AlN, point defect Os$_{\mathrm{Al}}$, charge 0, spin 1/2, about Cs symmetry, nucleus: Al with 4 N at 1.88 to 1.90 Å, 3.15 Å from the atom with the most spin, mean of 2 alike
functional: r2SCAN on HSE06 geometries
quadrupole coupling constant C$_Q$(²⁷Al): -1.80 MHz
atomic spin population (Voronoi partitioning): 0.008 electrons

sapphire (Al$_2$O$_3$), point defect Au$_{\mathrm{Al}}$, charge 0, spin 1, about C3 symmetry, nucleus: Al with 6 O at 1.86 to 2.00 Å, 2.74 Å from the atom with the most spin
functional: DD-PBE0 on HSE06 geometries
quadrupole coupling constant C$_Q$(²⁷Al): 3.65 MHz
atomic spin population (Voronoi partitioning): -0.005 electrons